thermal ALD of Ni2Al3 on Al-terminated Ni2Al3(10-11) from Ni(acac)2, then Al(N(CH3)2)3, then H2, doses: 10 Pa for 2 s then 100 Pa for 10 s then 100 Pa for 10 s, with 5 s purges, acac: acetylacetonate by a mean-field microkinetic model on optB88-vdW//rev-vdW-DF2 (worse than guessing on published processes) (remark: this model missed its lab check; the precursor already loosens a ligand as it lands; the model has no sink for the precursor's carbon, so any that stays limits growth; saturation is unsure, as dense layers rebuild the surface; no growth of Ni2Al3, with solid C favoured; that may be false, as this functional puts deposition too far uphill; not yet steady) -> net per-cycle Al growth at 300 °C -0.0065 atoms/nm², net per-cycle Ni growth at 300 °C 0.00 atoms/nm², net per-cycle Al growth at 400 °C 0.29 atoms/nm², net per-cycle Ni growth at 400 °C 0.00 atoms/nm²